Computed values

potassium fluoride (KF) (Fm-3m, No. 225), start: r²SCAN
functional: GW (G₀W₀@r2SCAN)
calculated E_gap: 10.63 eV
experiment: band gap = 11.0 eV

LiMnMo2O8 (C2/m, No. 12)
functional: r2SCAN+U
cell volume per atom: 13.0 Å³ per atom

DyAs (Fm-3m)
functional: DFT (PBE)
remark: 4f moments left out
net magnetization: 0.00 Bohr magnetons per atom

Pt3B2 (R-3c, No. 167)
functional: r2SCAN meta-GGA
net magnetization: 0.00 Bohr magnetons per atom

Gd2Cu2Cd (P4/mbm, No. 127)
functional: r2SCAN meta-GGA
net magnetization: 3.09 Bohr magnetons per atom

InCl3 (R-3c)
functional: r2SCAN+rVV10
D_calc: 3.82 g cm⁻³
E_coh: 3.05 eV atom⁻¹
experiment: InCl3 (C2/m): density = 3.46 g/cm³ (298 K), cohesive energy = 2.92 eV per atom (heats of formation)

La3Ac3Sb2Se6 (R3)
functional: HSE06 hybrid DFT
calculated E_gap: 1.15 eV

LiV3O6 (R3, No. 146)
functional: r2SCAN meta-GGA
largest atom-resolved magnetic moment: 1.23 μB
saturation magnetization: 0.49 T
abs((N_↑ − N_↓)/(N_↑ + N_↓)) at EF: 100 %
FM stabilisation energy against the most favourable competing order: 36.8 meV per magnetic atom

Sr2AlH4(BH4)2Cl (C2221, No. 20)
functional: r2SCAN meta-GGA
D_calc: 1.78 g cm⁻³
E_coh: 3.25 eV atom⁻¹

Ti2MnFeCo4 (P4mm, No. 99)
functional: r2SCAN meta-GGA
formation energy: -0.32 eV atom⁻¹

Ba2RhNbO6 (Cmcm)
functional: HSE06 hybrid DFT
calculated smallest direct gap: 1.81 eV

KSrCoF6 (C2/m, No. 12)
functional: r2SCAN+U
formation energy: -3.07 eV atom⁻¹

manganese monochloride (MnCl) (R-3m, No. 166)
functional: r2SCAN meta-GGA
calculated E_gap: 1.76 eV

rubidium indium diselenide (RbInSe2) (I4/mcm, No. 140)
functional: DFT (PBE)
D_calc: 4.60 g cm⁻³
decomposition energy (negative if stable): 26 meV atom⁻¹
E_coh: 2.98 eV atom⁻¹

RbReO4 (I41/a)
functional: optB86b-vdW
net magnetization: 0.00 Bohr magnetons per atom

Li2YInO4 (I-4m2, No. 119)
functional: r2SCAN meta-GGA
D_calc: 5.00 g cm⁻³
decomposition energy (negative if stable): 37 meV atom⁻¹
E_coh: 5.15 eV atom⁻¹